trigonal Sc3Zn2Ga (P-3m1) was studied in DFT-r2SCAN, where its Vzz(Zn) equals 0.32 ×10²¹ V/m², its (Vxx − Vyy)/Vzz at the Zn site equals 0.00, its absolute value of the nuclear quadrupole coupling constant of zinc equals 0.935 MHz, its highest-frequency Zn NQR line equals 0.280 MHz, its Vzz(Ga) equals 0.06 ×10²¹ V/m² and its (Vxx − Vyy)/Vzz at the Ga site equals 0.00.